Simulation summary

Within DFT-PBEsol, Al replacing Ge (9-fold site) in Pd₆Ge₂Si [No. 143] (on 1 of 6 sublattice sites) is found to have a lattice constant a of 6.587 Å, a lattice constant c of 3.476 Å, a mean distance from the doped site to its 9 nearest neighbours of 2.524 Å and a change in volume per atom of -0.138 %. Zr2PtNiSn2 [R3m] was studied in DFT-PBE, where its lattice constant a equals 4.444 Å, its lattice constant c equals 21.77 Å, its density equals 9.012 g/cm³, its mean distance to the nearest neighbour equals 2.680 Å and its shortest distance between two atoms equals 2.645 Å.